DFT results

DFT-HSE06 gives a Si dangling bond (back-bonded to two Ge and one O) near the HfO2/SiO2/Si0.75Ge0.25(001) interface with Si0.75Ge0.25 strained to Si (0.4 Å into the Si0.75Ge0.25 from interface 4, the lower (001) face of Si0.75Ge0.25 against SiO2, total charge 0, reaction: among the atoms of Si-Cl + H2O, a step that breaks Si-Cl and forms Si-O, Hf-Cl and Cl-H) (remark: one path at one site in one model; the reactants have a lower arrangement; not checked against measurements) an E_rel of the initial state (ref. charge-neutral passivated site alone and free H2O) of 0.44 eV.
r2SCAN+rVV10 gives a germanium dangling bond back-bonded to three germanium atoms near the interface of GeO2 with Ge(001) (0.9 Å into the Ge from interface 1, total charge 0, reaction: Ge-H + H2O → Ge-OH + H2) (remark: one path at one site in one model; not checked against measurements) an E_rel of the initial state (ref. charge-neutral passivated site alone and free H2O) of -0.38 eV and a ΔETS relative to a lone neutral passivated DB and H2O gas of 1.37 eV.
DFT-r2SCAN predicts that a Si dangling bond back-bonded to three O atoms near the interface of SiO2 on Si0.75Ge0.25(001) strained to Si (3.6 Å into the amorphous SiO2 from interface 2, total charge 0, reaction: Si-F + H2O → Si-OH + HF) (remark: one path at one site in one model; not checked against measurements) has an E_rel of the initial state (ref. charge-neutral passivated site alone and free H2O) of -0.26 eV and a ΔETS relative to a lone neutral passivated DB and H2O gas of 1.03 eV.
RPBE predicts that a silicon dangling bond with three silicon back bonds near the interface of HfO2 on SiO2/Si(001) (0.6 Å into the Si from interface 4, the lower (001) face of Si against SiO2, total charge 0, reaction: Si-H + H2O → Si-OH + H2) (remark: one path at one site in one model; an end point may not be fully relaxed; the path dips below its start; not checked against measurements) has an E_rel of the initial state (ref. charge-neutral passivated site alone and free H2O) of 0.90 eV.